Calculated properties

At the SCAN level, orthorhombic NbMo [#65] (ε_biax = -1% in the (001) plane) shows a volume of 16.4 Å³/atom.

At the MACE-MPA-0 (machine-learned potential) level, monoclinic ordered Sc₀.₇₅Ga₀.₂₅N [#12] shows a volume of 11.0 Å³/atom.

According to r2SCAN+D3(BJ), tetragonal BSbO₄ [#141] has a hole mass (harmonic mean over directions) of 1.754 m_e.

At the DFT (PBE) level, a two-dimensional crystal of ordered W₀.₅Mo₀.₅S₂ (+4% in-plane biaxial strain) shows an energy relative to the unstrained cell of 45.02 meV/atom and a mean in-plane stress, positive in tension of 5.810 N/m.

At the DFT (PBE) level, cubic BaSrHfNbO₆ [#216] shows a density of states within about 0.2 eV of the Fermi level of 0.232 states/eV per atom.

According to DFT (r2SCAN), tetragonal CSi₉ [#82] has a volume of 17.6 Å³/atom.

At the DFT (PBE) level, rutile hafnium dioxide shows a density of 9.143 g/cm³, a mean distance to the nearest neighbour of 2.098 Å, a lattice constant a of 4.865 Å, a lattice constant c of 3.230 Å and a shortest distance from Hf to another atom of 2.098 Å. Experimentally, HfO2 (phase not stated) has a density of 10.2 g/cm³.

At the DFT-LDA level, WPI [P-6m2] (remark: doubtful: it includes the strain energy of another functional's geometry) shows a formation energy of 0.11 eV/atom.

According to DFT-LDA, ZnS [P63mc] (on the lattice of ZnSe) has a calculated band gap of 1.53 eV. In experiments on unstrained ZnS (phase not stated), the band gap is 3.7 eV (bulk).

According to DFT (r2SCAN), tetragonal RuNiCuAl [#99] (-1% strain applied along the [001] axis) has a density of states within about 0.2 eV of the Fermi level of 0.939 states/eV per atom and a mean Fermi velocity of 2.713 10⁵ m/s.

At the DFT (PBE) level, tetragonal Sr₃Ni₃SbAs₂ [#109] shows a volume of 22.7 Å³/atom.

At the PET-OMat-S (machine-learned potential) level, orthorhombic Ni₃AgZn₄ [#65] shows a formation energy of -0.18 eV/atom.

According to DFT (PBE), Mn2PI [Cm] (-1% uniaxial strain along [100]) has a longest distance from I to its first shell of neighbours of 3.322 Å and a mean transverse strain of 0.118 %.

According to CHGNet 0.3.0 (machine-learned potential), alpha-tungsten has a bulk modulus of 264 GPa. Experiment gives it a bulk modulus of 307 GPa.

According to rev-vdW-DF2, hexagonal WNbS₂Te₂ [#187] has a volume of 22.3 Å³/atom.

At the RPBE level, orthorhombic ScNbH₂ [#47] (+2.4% strain applied along the [100] axis) shows a density of states within about 0.2 eV of the Fermi level of 0.479 states/eV per atom and a mean Fermi velocity of 3.068 10⁵ m/s.

According to DFT (PBEsol), BaSrHf2O6 [P4/mmm] (P4/mmm order with 33% unlike pairs) has a volume of 14.0 Å³/atom.

At the PW91 level, rhombohedral In₂GaAlS₆ [#146] (ordered R3 structure with 12% unlike-atom pairs) (remark: doubtful: it includes the strain energy of another functional's geometry) shows a formation energy of -0.69 eV/atom.

According to DFT (PBEsol), Ta2NbN3 [Imm2] (Imm2 order with 50% unlike pairs) has a volume of 10.7 Å³/atom.

According to DFT (PBE), monoclinic Nb₅VN₃ [#8] (ε_biax = -0.75% in the (001) plane) has a density of states within about 0.2 eV of the Fermi level of 0.446 states/eV per atom, an energy relative to the unstrained cell of 2.050 meV/atom and a mean in-plane stress, positive in tension of -3.414 GPa.

According to PET-MAD-S 1.6 (machine-learned potential), rhombohedral TaMoCSi [#160] (remark: without LO-TO splitting) has a highest zone-center phonon of 645 cm-1.

At the SevenNet-l3i5+D3(BJ) (machine-learned potential) level, orthorhombic InGaPAs [#25] (+2.4% strain applied along the [010] axis) shows a volume of 24.4 Å³/atom.

According to DFT (PBEsol), orthorhombic NbCr₂Si₆ [#21] (ε_biax = -2% in the (001) plane) has a calculated band gap of 0.00 eV.

According to DFT-LDA, rhombohedral PbHgSTe [#160] (remark: without LO-TO splitting) has a highest zone-center phonon of 226 cm-1.